Computed values

We ran PBEsol on Mg2Pd3Sb (P-3m1) (under biaxial strain of +2.4% in the (0001) plane, other dimensions fixed) and found that its lowest optical phonon at the zone centre (negative if imaginary) is 56.82 cm⁻¹.
When BaPtCdSn2 (Imm2) is calculated with r²SCAN, the lowest optical phonon at the zone centre (negative if imaginary) is 44.89 cm⁻¹.
When In5Ga2P3Bi4 (R3m) is calculated with PBEsol, the lowest optical phonon at the zone centre (negative if imaginary) is 14.92 cm⁻¹.
When Sn2GePb7 (R3m) is calculated with MACE-MPA-0 (machine-learned potential), the lowest optical phonon at the zone centre (negative if imaginary) is 13.36 cm⁻¹.